First-principles data

When Ba3ZnIr2O9 (P63/mmc) is calculated with r²SCAN, the K0 is 125 GPa.
When Pd2GeO6 (C2/m, No. 12) is calculated with r²SCAN+rVV10, the K0 is 86 GPa.
We ran r²SCAN on Al4Ir3Rh (I4/mmm, No. 139) and found that its K0 is 242 GPa.
We ran r²SCAN on Pt8Rh2Fe (C2/m, No. 12) and found that its K0 is 254 GPa.
When La4Si4I3 (C2/m, No. 12) is calculated with r²SCAN+rVV10, the K0 is 47 GPa.
We ran r²SCAN on ZrNb3Co8 (P3m1) and found that its K0 is 192 GPa.
When Al3ZnSc2 (P6_3/mmc, No. 194) is calculated with r²SCAN, the K0 is 92 GPa.
When LaInGaSn (Pmmm) is calculated with r²SCAN, the K0 is 59 GPa.
We ran r²SCAN on Ni2AlP (P21/c) and found that its K0 is 163 GPa.
We ran r²SCAN on SnPd2Sr (R-3m, No. 166) and found that its K0 is 61 GPa.
We ran r²SCAN+U on Co2Ba2ClF7 (P2_1/m, No. 11) and found that its K0 is 64 GPa.
When C8H12MgN2O8 (P2_1/c, No. 14) is calculated with r²SCAN+rVV10, the K0 is 34 GPa.
When In6Au4Ba (P-6m2, No. 187) is calculated with r²SCAN, the K0 is 69 GPa.
We ran r²SCAN on Nb2Ta7 (P-3m1, No. 164) and found that its K0 is 197 GPa.
When BaSrCuO3 (Imm2) is calculated with r²SCAN, the K0 is 98 GPa.
When MgPdPt2 (P4/mmm) is calculated with r²SCAN, the K0 is 183 GPa.